DFT results

r2SCAN meta-GGA predicts that Ni2Al (Cmc21) (at 5 GPa) has a lowest ω_opt(Γ) (< 0 if imaginary) of 80.99 cm^-1.